Calculated properties

Task: estimate the HSE06 hybrid DFT result for Mg3BN3 (space group P63/mmc).
Answer: theoretical band gap 2.6 eV